DFT results

SiO2(101) (α-cristobalite, 4.9 single silanols/nm²), band of the symmetric Hf-C stretch of CH bonded to two C and Hf (mixed with the skeletal bend at Hf bonded to five C and three O; one mode per cell) at the reacting site before the step O-Hf(C5H5)(OH)2* + H2O → O-Hf(OH)3* + CpH (earlier: HfCp(NMe2)3 binds at O-H and loses NMe2 as HNMe2, then H2O replaces the grafted group's NMe2 with OH, releasing HNMe2 (twice)), A_cell = 1.6 nm² by GGA-PBEsol (remark: such values missed their lab check in r2SCAN+rVV10; less sure, as it couples to atoms that were held) => harmonic vibrational wavenumber ν̃ 296 1/cm